DFT (r2SCAN) gives Sc3RuGa2 (P4/mmm) an imaginary part of the interband dielectric function at 0.5 eV of 19, an imaginary part of the interband dielectric function at 0.75 eV of 12, an imaginary part of the interband dielectric function at 1 eV of 14, an imaginary part of the interband dielectric function at 1.25 eV of 20, an imaginary part of the interband dielectric function at 1.5 eV of 31 and an imaginary part of the interband dielectric function at 2 eV of 28. DFT (r2SCAN) gives Ta₅Sb₄ (#87) an absorption cross section per unit volume of a small sphere in water from 400 to 700 nm of 14 μm²/μm³ and an absorption cross section per unit volume of a small sphere in water from 700 to 1350 nm of 4.8 μm²/μm³. DFT (r2SCAN) predicts that Ca2Al2Ge3 (C2/m) has an imaginary part of the interband dielectric function at 3 eV of 17 and an imaginary part of the interband dielectric function at 5 eV of 9.9. DFT (r2SCAN) predicts that Ti2IrAuAl2 (P-6m2) has a C11 of 296 GPa, a C12 of 152 GPa, a C13 of 94.8 GPa, a C33 of 209 GPa and a C44 of 39.4 GPa. DFT (r2SCAN) gives HoOsB₄ (#55) (remark: metallic, and in good metals electrons carry most of the heat) a ratio of bulk to shear moduli (K/G) of 1.27, a speed of longitudinal sound waves of 6.84 km s⁻¹, a transverse acoustic velocity of 4.24 km s⁻¹, a Debye-averaged speed of sound of 4.68 km s⁻¹, a Debye temp. of 644 K and a minimum lattice thermal conductivity of 1.8 W m⁻¹ K⁻¹. r2SCAN+rVV10 gives CaYBi (#139) a logarithmic derivative of the magnetic moment with respect to volume of 0.09 and a bulk modulus of elasticity of 41.7 GPa. DFT (r2SCAN) gives Ti₄Co₂Zn₅ (#10) a largest local spin moment inside an integration sphere of 0.70 μ_B. DFT (r2SCAN) gives Ti₂Pd₂GaBi (#122) a principal component of the electric field gradient at the titanium site of 1.97 ×10²¹ V/m², a η of the EFG at Ti of 0.88, an absolute value of eQV_zz/h at the titanium nucleus of 11.8 MHz, a Ti NQR frequency ν_NQR (highest line) of 2.32 MHz, a principal component of the electric field gradient at the gallium site of -1.37 ×10²¹ V/m² and a η of the EFG at Ga of 0.00. DFT (r2SCAN) predicts that HfZr3Sn2N2 (P3m1) has a bulk modulus B0 of 151 GPa. DFT (r2SCAN) gives IrZn₂Al (#139) a DOS at EF of 0.22 per eV per atom. DFT (r2SCAN) gives Sr2MgUS5 (Cmc21) a density of states effective mass for electrons of 6.9 mₑ, an effective density of states in the conduction band at 300 K of 4.5e+20 cm⁻³, a CB1–CB2 separation within the CBM spin channel of 0.00 eV, an exchange splitting between the conduction band minima of the two spin channels of 0.68 eV, an effective mass (holes) of 1.7 mₑ and an effective hole mass for density of states calculations of 1.8 mₑ. DFT (r2SCAN) predicts that LaNi₄Ga₆ (#187) has a La 5d partial density of states at the Fermi level per eV per La atom of 0.66, a La 4f partial density of states at the Fermi level per eV per La atom of 0.084, a Ni 3d partial density of states at the Fermi level per eV per Ni atom of 0.61, a Ga 4s partial density of states at the Fermi level per eV per Ga atom of 0.060 and a Ga 4p partial density of states at the Fermi level per eV per Ga atom of 0.25. r2SCAN shifted to the HSE06 gap gives Ba2AgWO6 (C2/m) a n∞ of 2.78, an ion-clamped dielectric constant of 7.74, an index of refraction n for 589 nm light of 3.35, a birefringence in the long-wavelength limit of 0.948, a birefringence at 589 nm of 1.982 and an absorption threshold for vertical transitions at α = 1 μm⁻¹ of 1.92 eV. DFT (r2SCAN) predicts that Mg3Au2In (Pmc21) has a principal component of the electric field gradient at the indium site of -5.68 ×10²¹ V/m², a η of the EFG at In of 0.43, an absolute value of eQV_zz/h at the indium nucleus of 106 MHz and an In NQR frequency ν_NQR (highest line) of 17.4 MHz. DFT (r2SCAN) gives AgMoO2(AsO4) (P212121) a minimum As–O interatomic distance of 1.67 Å, a minimum Mo–O interatomic distance of 1.71 Å and a minimum Ag–O interatomic distance of 2.29 Å. r2SCAN+rVV10 gives PdPt2Bi4 (C2/m) an intraband plasma frequency of 5.18 eV, a root-mean-square Fermi velocity of 7.28 ×10⁵ m/s, a ρλ of 14.1 ×10⁻¹⁶ Ω m², an ωp,min of 4.15 eV, a Drude plasma energy (maximum over directions) of 5.88 eV and a ρλ product along the best axis of 11.1 ×10⁻¹⁶ Ω m².